MnCoGe (space group Pnma, #62) was studied in PBEsol, where its atomic volume equals 12.4 A^3/atom.

Within PET-OMat-S (machine-learned potential), VPt4 (space group I4/m, #87) is found to have a C44 of 118.8 GPa, a ν_VRH of 0.343, a longitudinal sound velocity vl (polycrystalline) of 4.326 km/s, an aggregate shear-wave velocity VS of 2.115 km/s and a ΘD (elastic) of 286.5 K.

Within PBEsol, Mo2AsP (space group Pmm2) (4 + 4 superlattice) is found to have an atomic volume of 15.0 A^3/atom.

Hf2HgN (space group P6_3/mmc, #194) was studied in LDA, where its DOS near EF (about ±0.4 eV) equals 0.347 states/eV per atom.

TaNb2Si2 (space group P4/mbm) was studied in PET-MAD-S 1.6 (machine-learned potential), where its atomic volume equals 15.8 A^3/atom.

Ga2In2PAs3 (space group Pmm2) was studied in PBEsol (remark: doubtful: the gap is so narrow that the bands may be crossed or inverted), where its calculated Eg equals 0.03 eV.

Within r2SCAN, Pb2Sn4S4TeSe (space group Cm, #8) (1/1 superlattice) is found to have an atomic volume of 29.9 A^3/atom.

Within PBEsol, LiCa2CuO4 (space group P4/mmm, #123) is found to have a formation energy of -2.11 eV atom⁻¹.

Within r2SCAN, CdRu2P (space group Cmcm, #63) is found to have a crystal density of 9.389 g/cm3, a ⟨dNN⟩ of 2.440 angstrom, a lattice constant a of 3.073 angstrom, a b-axis length of 13.19 angstrom, a c lattice constant of 6.030 angstrom and a Cd–neighbour distance averaged over the 13 closest atoms of 2.992 angstrom.

Nb2NiPt (space group Pmm2, #25) (3/3 superlattice) was studied in PBEsol, where its formation energy equals -0.40 eV atom⁻¹.

Within PBEsol, IrRhGe2 (space group P2_1/c, #14) (2/2 superlattice) is found to have a formation energy of -0.46 eV atom⁻¹.

ReWTe4 (space group P-6m2, #187) (1/1 superlattice) was studied in PBEsol+SOC, where its calculated Eg equals 0.00 eV.

Within r2SCAN, Sc4Ag2MgCu (space group Amm2, #38) (1/1 superlattice) is found to have a formation energy of -0.20 eV atom⁻¹.

Hf2CSe (space group R3m, #160) was studied in HSE03, where its DOS near EF (about ±0.4 eV) equals 0.127 states/eV per atom.

YBiIn2O6 (space group P-3m1, #164) (1/1 superlattice) was studied in mBJ, where its calculated Eg equals 2.47 eV.

Within HSEsol, Na2Sr2ZnHgBi2 (space group P-4m2) (2 + 2 superlattice) is found to have a calculated Eg of 0.50 eV.